Computed values

Si substituting for Cu at the (112)[1-10] symmetric tilt grain boundary in θ-CuAl2, 1.21 solute atoms per nm² by RPBE (remark: not checked against measurements; may include another fault beside the boundary; a lower structure may exist; the solute's site lies off the boundary plane) -> ΔE_seg, most stable site, referenced to the like site in bulk CuAl2 (negative for binding) 0.23 eV